Simulation summary

## Cu₃La₂NiSn₄ (P4̄m2)
r²SCAN results
CIELAB lightness L*: 77
CIE 1976 a* coordinate: -1
CIELAB b*: 6
metric chroma C*_ab: 6

## Ta6Mn5Ru (Immm)
r²SCAN results
CIELAB lightness L*: 81
CIE 1976 a* coordinate: -1
CIELAB b*: 0.00
metric chroma C*_ab: 1

## La2Co3RuP4 (P-4m2)
r²SCAN results
CIELAB lightness L*: 76
CIE 1976 a* coordinate: 0.00
CIELAB b*: 7
metric chroma C*_ab: 7

## La2AgZn7 (P-4m2)
r²SCAN results
CIELAB lightness L*: 82
CIE 1976 a* coordinate: 2
CIELAB b*: 0.00
metric chroma C*_ab: 2

## Ga₂PtSc₈ (C2/m)
r²SCAN results
CIELAB lightness L*: 77
CIE 1976 a* coordinate: 2
CIELAB b*: 7
metric chroma C*_ab: 7

## CuHf₅Sb₃ (P6₃/mcm)
r²SCAN results
CIELAB lightness L*: 77
CIE 1976 a* coordinate: -3
CIELAB b*: 5
metric chroma C*_ab: 6

## YbAl2Si2 (P-3m1)
r²SCAN results
CIELAB lightness L*: 70
CIE 1976 a* coordinate: 3
CIELAB b*: -7
metric chroma C*_ab: 8

## CaAu4Zn (Cmcm)
r²SCAN results
CIELAB lightness L*: 89
CIE 1976 a* coordinate: -1
CIELAB b*: 9
metric chroma C*_ab: 9

## Ir₆Si₄Zr (P6̄m2)
r²SCAN results
CIELAB lightness L*: 76
CIE 1976 a* coordinate: 2
CIELAB b*: 3
metric chroma C*_ab: 3

## Hf₄S₈Sr (C2/m)
r2SCAN+rVV10 results
CIELAB lightness L*: 49
CIE 1976 a* coordinate: 2
CIELAB b*: -21
metric chroma C*_ab: 21

## Sb₂Ta₃Ti₃ (R32)
r²SCAN results
CIELAB lightness L*: 79
CIE 1976 a* coordinate: -2
CIELAB b*: 3
metric chroma C*_ab: 3

## Ga₃Pd₄SnY₂ (P4̄m2)
r²SCAN results
CIELAB lightness L*: 79
CIE 1976 a* coordinate: 3
CIELAB b*: 11
metric chroma C*_ab: 12

## GaRh (P2₁3)
r²SCAN results
CIELAB lightness L*: 80
CIE 1976 a* coordinate: -1
CIELAB b*: 17
metric chroma C*_ab: 17

## AgBi₂Se₄ (C2/m)
r2SCAN+rVV10 results
CIELAB lightness L*: 69
CIE 1976 a* coordinate: -2
CIELAB b*: -8
metric chroma C*_ab: 8

## N₂SbTe₂ (C2/m)
r2SCAN+rVV10 results
CIELAB lightness L*: 66
CIE 1976 a* coordinate: -9
CIELAB b*: -11
metric chroma C*_ab: 14

## LaSe₃Ta (C2/m)
r²SCAN results
CIELAB lightness L*: 63
CIE 1976 a* coordinate: -2
CIELAB b*: -1
metric chroma C*_ab: 2

## Bi₂La₇N₂Si (I4/mmm)
r2SCAN+rVV10 results
CIELAB lightness L*: 68
CIE 1976 a* coordinate: -2
CIELAB b*: 0.00
metric chroma C*_ab: 2

## CSeTiZr (P3̄m1)
r²SCAN results
CIELAB lightness L*: 71
CIE 1976 a* coordinate: 4
CIELAB b*: 11
metric chroma C*_ab: 11

## Ta4Nb3Zn (P4/mmm)
r²SCAN results
CIELAB lightness L*: 80
CIE 1976 a* coordinate: 1
CIELAB b*: 7
metric chroma C*_ab: 8

## YPtAu2 (I4/mmm)
r²SCAN results
CIELAB lightness L*: 77
CIE 1976 a* coordinate: 2
CIELAB b*: 3
metric chroma C*_ab: 4

## CoNi₃Sc₂ (R3̄m)
r²SCAN results
CIELAB lightness L*: 83
CIE 1976 a* coordinate: -1
CIELAB b*: 6
metric chroma C*_ab: 6

## MgRuSn (P4/nmm)
r²SCAN results
CIELAB lightness L*: 75
CIE 1976 a* coordinate: 2
CIELAB b*: 8
metric chroma C*_ab: 8

## Pd₈SbSi₂ (C2/m)
r²SCAN results
CIELAB lightness L*: 78
CIE 1976 a* coordinate: -1
CIELAB b*: 4
metric chroma C*_ab: 4

## Au₄Sr₃Zn₂ (C2/m)
r²SCAN results
CIELAB lightness L*: 79
CIE 1976 a* coordinate: 1
CIELAB b*: 0.00
metric chroma C*_ab: 1

## C54-Si₂Ti
r²SCAN results
CIELAB lightness L*: 75
CIE 1976 a* coordinate: -1
CIELAB b*: 3
metric chroma C*_ab: 4

## As₃P₂SeY₆ (C2/m)
r²SCAN results
CIELAB lightness L*: 65
CIE 1976 a* coordinate: -1
CIELAB b*: 0.00
metric chroma C*_ab: 1

## La₆S₂SbTe₃ (C2/m)
r2SCAN+rVV10 results
CIELAB lightness L*: 52
CIE 1976 a* coordinate: -6
CIELAB b*: -7
metric chroma C*_ab: 9

## NpPd₂Si₂ (I4/mmm)
r²SCAN results
CIELAB lightness L*: 76
CIE 1976 a* coordinate: 1
CIELAB b*: 9
metric chroma C*_ab: 9

## Al₁₂V (Im3̄)
r²SCAN results
CIELAB lightness L*: 89
CIE 1976 a* coordinate: 0.00
CIELAB b*: 0.00
metric chroma C*_ab: 1

## Ca₆NOSi₂ (Fm3̄m)
r²SCAN results
CIELAB lightness L*: 59
CIE 1976 a* coordinate: -4
CIELAB b*: -4
metric chroma C*_ab: 6

## GaPdY₂ (P4/mmm)
r²SCAN results
CIELAB lightness L*: 78
CIE 1976 a* coordinate: -1
CIELAB b*: 8
metric chroma C*_ab: 8

## Cu₂GaIrSc₄ (R3̄m)
r²SCAN results
CIELAB lightness L*: 71
CIE 1976 a* coordinate: 2
CIELAB b*: 2
metric chroma C*_ab: 3